Computed values

harmonic transition-state theory on r²SCAN+rVV10//rev-vdW-DF2 gives the dissociation step *CH3OH → *CH3 + *OH on the (10-15) facet of Ru (remark: the same calculation in rev-vdW-DF2 missed its lab check on barriers; a lower path, on which other bonds change too, may exist) a base-10 logarithm of the forward reaction rate constant in s⁻¹ at 200 °C of 1.0, a base-10 logarithm of the forward reaction rate constant in s⁻¹ at 300 °C of 3.0, a base-10 logarithm of the forward reaction rate constant in s⁻¹ at 400 °C of 4.5, a log10 of the reverse rate constant in s⁻¹ at 300 °C, per site at unit coverages of -10.9 and a log10 γ at 300 °C, γ = reaction probability per gas-surface collision of -3.0. harmonic transition-state theory on rev-vdW-DF2 predicts that the reaction MoO2F2* + Si(CH3)3* → MoO2F* + SiF(CH3)3* on Mo(110) (remark: this method missed its lab check on barriers; a lower minimum lies just before the saddle; only an estimate, as no saddle converged; further bonds break past the saddle) has a 200 °C forward rate constant per site at unit coverages, log10(k/s⁻¹) of -2.5, a 300 °C forward rate constant per site at unit coverages, log10(k/s⁻¹) of 0.4 and a 400 °C forward rate constant per site at unit coverages, log10(k/s⁻¹) of 2.4. harmonic transition-state theory on r²SCAN+rVV10//rev-vdW-DF2 predicts that the reaction AlH2(Me-amd)* → AlH(Me-amd)* + H* on Ir(111) (Me-amd: N,N'-dimethylacetamidinate) (remark: the same calculation in rev-vdW-DF2 missed its lab check on barriers; a bond is so stretched that an adsorbate may be little more than its pieces) has a base-10 logarithm of the forward reaction rate constant in s⁻¹ at 200 °C of 12.4, a base-10 logarithm of the forward reaction rate constant in s⁻¹ at 300 °C of 12.6, a base-10 logarithm of the forward reaction rate constant in s⁻¹ at 400 °C of 12.7 and a log10 of the reverse rate constant in s⁻¹ at 300 °C, per site at unit coverages of 12.5. harmonic transition-state theory on r²SCAN+rVV10//rev-vdW-DF2 predicts that the reaction MoOBr* → MoBr* + O* on Si-terminated tetragonal MoSi2(112) (remark: the same calculation in rev-vdW-DF2 missed its lab check on barriers) has a base-10 logarithm of the forward reaction rate constant in s⁻¹ at 200 °C of 0.5, a base-10 logarithm of the forward reaction rate constant in s⁻¹ at 300 °C of 2.6, a base-10 logarithm of the forward reaction rate constant in s⁻¹ at 400 °C of 4.1 and a log10 of the reverse rate constant in s⁻¹ at 300 °C, per site at unit coverages of 2.8.